First-principles data

With DFT (LDA), we obtain for Ni-site Co (Co_{Ni}) in tetragonal RhNiSi2 [P4mm, No. 99] (with 25% cobalt) a mean density of states in a window of roughly ±0.4 eV centred on EF of 0.523 states/eV per atom.
Calculations on neutral antisite Ge on the Si sublattice (Ge_{Si}) in orthorhombic ordered Sn0.375Si0.125Ge0.5 [Amm2, No. 38] (32-site supercell) with HSE12s yield a mean density of states in a window of roughly ±0.4 eV centred on EF of 0.045 states/eV per atom.
With HSEsol, we obtain for Au substituting for Ru (next to 7 Al, 6 Ru and 1 Ta) in TaRu6Al5 [C2/m] (1 in 18) a mean density of states in a window of roughly ±0.4 eV centred on EF of 0.352 states/eV per atom.
Calculations on Ni-site Zn (Zn_{Ni}) (12-fold site) in tetragonal Ni7As2Te [I4/mmm, No. 139] (with 2.86% zinc) with DFT-PBEsol yield a mean density of states in a window of roughly ±0.4 eV centred on EF of 0.723 states/eV per atom.
With SG4, we obtain for tetragonal CaLaSe2 [P4/mmm, No. 123] a mean density of states in a window of roughly ±0.4 eV centred on EF of 0.371 states/eV per atom.
Calculations on a neutral Sr vacancy (next to 4 Au and 8 P) in SrAuP [Pmmm] (24-atom cell) with DFT-PBEsol yield a mean density of states in a window of roughly ±0.4 eV centred on EF of 0.322 states/eV per atom.
Calculations on Nb-site Na (Na_{Nb}) (12-fold site) in monoclinic Nb3B4 [C2/m, No. 12] (sublattice concentration 1/15) with r2SCAN+D3(BJ)-ATM yield a mean density of states in a window of roughly ±0.4 eV centred on EF of 0.213 states/eV per atom.
Calculations on vanadium-site Mo (Mo_{V}) in tetragonal Sc2VRh5B2 [P4/mbm, No. 127] (sublattice concentration 1/4) with DFT (r2SCAN) yield a mean density of states in a window of roughly ±0.4 eV centred on EF of 0.417 states/eV per atom, a spin polarisation near the Fermi level of 27.76 %, a total magnetization of the cell of 5.803 μ_B and a maximum atom-resolved spin moment of 1.655 μ_B.
Calculations on Co-site Cu (Cu_{Co}) (site 8 of 8) in trigonal Ir3Rh5Co8 [P3m1, No. 156] (with 12.5% copper) with DFT-PBEsol yield a mean density of states in a window of roughly ±0.4 eV centred on EF of 1.132 states/eV per atom, a spin polarisation near the Fermi level of -18.96 %, a total magnetization of the cell of 13.06 μ_B and a maximum atom-resolved spin moment of 1.815 μ_B.
With hybrid DFT (HSE06), we obtain for neutral antisite Nb on the Hf sublattice (Nb_{Hf}) in orthorhombic Hf2NbAl [Cmcm, No. 63] (32-site supercell) a mean density of states in a window of roughly ±0.4 eV centred on EF of 0.692 states/eV per atom.
With DFT (r2SCAN), we obtain for Si substituting for Sn (site 2 of 3) in Sn3Ge2 [F222] (1 in 18) a mean density of states in a window of roughly ±0.4 eV centred on EF of 0.059 states/eV per atom.
Calculations on Sn-site Bi (Bi_{Sn}) in hexagonal Zr5BSn3 [P6_3/mcm, No. 193] (sublattice concentration 1/12) with OFR2 yield a mean density of states in a window of roughly ±0.4 eV centred on EF of 0.596 states/eV per atom.
Calculations on neutral antisite In on the Co sublattice (In_{Co}) in tetragonal LaCoIn5 [P4/mmm, No. 123] (28-site supercell) with OFR2 yield a mean density of states in a window of roughly ±0.4 eV centred on EF of 0.481 states/eV per atom.
With DFT (LDA), we obtain for Lu substituting for Mo in MoIr3 [P63/mmc] (1 in 6) a mean density of states in a window of roughly ±0.4 eV centred on EF of 0.554 states/eV per atom.
Calculations on triclinic Au3Cu7 [P-1, No. 2] with DFT-PBEsol yield a mean density of states in a window of roughly ±0.4 eV centred on EF of 0.289 states/eV per atom.
With hybrid DFT (HSE06), we obtain for neutral antisite Y on the Al sublattice (Y_{Al}) in hexagonal Y3FeAl3Sn2 [P-62m, No. 189] (27-site supercell) a mean density of states in a window of roughly ±0.4 eV centred on EF of 0.278 states/eV per atom.
With HISS, we obtain for Ta-site Zr (Zr_{Ta}) in orthorhombic TaNb2Ge6 [C222, No. 21] (sublattice concentration 1/4) a mean density of states in a window of roughly ±0.4 eV centred on EF of 0.257 states/eV per atom.
Calculations on triclinic AlGe13C2 [P1, No. 1] (distant pair) with HSE12s yield a mean density of states in a window of roughly ±0.4 eV centred on EF of 0.121 states/eV per atom.
With GAM, we obtain for Al-site Si (Si_{Al}) (site 3 of 3) in tetragonal Ca2Pd3Al4Ge [P-4m2, No. 115] (with 5% silicon) a mean density of states in a window of roughly ±0.4 eV centred on EF of 0.455 states/eV per atom.
Calculations on a neutral Rh vacancy (next to 3 Ga and 5 Sc) in Sc2Rh3Ga [P-3m1] (36-atom cell) with optB88-vdW yield a mean density of states in a window of roughly ±0.4 eV centred on EF of 0.374 states/eV per atom.
Calculations on Co-site Pt (Pt_{Co}) in cubic ZrCo4Pd [F-43m, No. 216] (sublattice concentration 1/16) with DFT-PBEsol yield a mean density of states in a window of roughly ±0.4 eV centred on EF of 1.263 states/eV per atom, a spin polarisation near the Fermi level of -65.40 %, a total magnetization of the cell of 20.88 μ_B and a maximum atom-resolved spin moment of 1.507 μ_B.
With HSEsol, we obtain for D022 VPd3 [I4/mmm, No. 139] a mean density of states in a window of roughly ±0.4 eV centred on EF of 0.388 states/eV per atom, a spin polarisation near the Fermi level of 13.82 % and a maximum atom-resolved spin moment of 1.250 μ_B.
With vdW-DF-cx, we obtain for Fe substituting for Al in γ-TiAl [P4/mmm] (1 in 16) a mean density of states in a window of roughly ±0.4 eV centred on EF of 0.876 states/eV per atom.
With rVV10, we obtain for Sb-site Au (Au_{Sb}) (3-fold site) in monoclinic Sb2AsS2 [C2/m, No. 12] (sublattice concentration 1/12) a mean density of states in a window of roughly ±0.4 eV centred on EF of 0.164 states/eV per atom.
With HSEsol, we obtain for O-site N (N_{O}) (6-fold site) in monoclinic Na2MgIrO4 [P2/m, No. 10] (sublattice concentration 1/16) a mean density of states in a window of roughly ±0.4 eV centred on EF of 0.006 states/eV per atom, a total magnetization of the cell of 5 μ_B and a maximum atom-resolved spin moment of 0.736 μ_B.
With DFT-PBEsol, we obtain for SrMg2Pd [Cmcm] a mean density of states in a window of roughly ±0.4 eV centred on EF of 0.546 states/eV per atom.
With hybrid DFT (HSE06), we obtain for a neutral Cr-site vacancy (V_{Cr}) in cubic CrAl7 [Fm-3m, No. 225] (32-site supercell) a mean density of states in a window of roughly ±0.4 eV centred on EF of 0.315 states/eV per atom, a spin polarisation near the Fermi level of 4.16 %, a total magnetization of the cell of 11.38 μ_B and a maximum atom-resolved spin moment of 3.675 μ_B.
With r2SCAN+rVV10, we obtain for Co substituting for Cu in LaCu2Sb2Se2O4 [I4/mmm] (1 in 8) a mean density of states in a window of roughly ±0.4 eV centred on EF of 0.237 states/eV per atom, a spin polarisation near the Fermi level of 2.16 %, a total magnetization of the cell of 2.656 μ_B and a maximum atom-resolved spin moment of 2.196 μ_B.
With HISS, we obtain for neutral antisite N on the C sublattice (N_{C}) (next to 2 Hf and 4 Ta) in orthorhombic Hf2Ta2C3N [Pmmm, No. 47] (32-site supercell) a mean density of states in a window of roughly ±0.4 eV centred on EF of 0.201 states/eV per atom.
Calculations on rhombohedral Y2Rh3Cu [R-3m, No. 166] with optB88-vdW yield a mean density of states in a window of roughly ±0.4 eV centred on EF of 0.733 states/eV per atom.
Calculations on Al substituting for Ni in Ba3CaNi [R-3m] (1 in 7) with hybrid DFT (HSE06) yield a mean density of states in a window of roughly ±0.4 eV centred on EF of 0.835 states/eV per atom.
Calculations on orthorhombic Mg5Zn2In [Fmmm, No. 69] with HSE12 yield a mean density of states in a window of roughly ±0.4 eV centred on EF of 0.314 states/eV per atom.